DFT results

Within r²SCAN+SOC, Hf substituting for Zr in ZrTi2AgN (P4/mmm) (12.5% Hf) is found to have a density of electronic states g(E) within roughly 0.4 eV on either side of the Fermi level of 0.735 states/eV per atom.
Hf2MoTi2S5Se5 (Cm) was studied in r²SCAN+rVV10, where its crystal density equals 5.565 g/cm3, its mean nearest-neighbour distance equals 2.493 Å, its a-axis lattice constant equals 13.60 Å, its unit-cell parameter b equals 3.536 Å, its cell length c equals 13.70 Å and its interaxial angle β in the conventional cell equals 90.95 degrees.
Mg6Rh2Pd (P-3m1) was studied in r2SCAN, where its E_form equals -0.44 eV per atom.
The (10-11) surface of Ta3Nb4Co6 (R-3m) (8.4 Å film) was studied in HISS (remark: doubtful: it includes the strain energy of another functional's geometry), where its E_surf equals 3.29 J/m².
Within r²SCAN+rVV10, Cl substituting for S in Sc2GeS (R-3m) (1 in 7) is found to have a density of electronic states g(E) within roughly 0.4 eV on either side of the Fermi level of 0.227 states/eV per atom.
AgCuAl3 (P-3m1) was studied in HSE06, where its density of electronic states g(E) within roughly 0.4 eV on either side of the Fermi level equals 0.242 states/eV per atom.
NbW2SSe5 (Cm) was studied in PET-OMAD-S (machine-learned potential) (remark: doubtful: it includes the strain energy of another functional's geometry), where its E_form equals -0.75 eV per atom.
Within PET-MAD-S 1.6 (machine-learned potential), Ca6CuPdGa6Sn4 (P-62m) is found to have a Hill shear modulus of 28.85 GPa, an aggregate Young's modulus Y (VRH) of 73.24 GPa, an elastic tensor component C11 of 80.31 GPa, an elastic tensor component C12 of 37.64 GPa, an elastic tensor component C13 of 37.05 GPa and an elastic tensor component C33 of 93.51 GPa.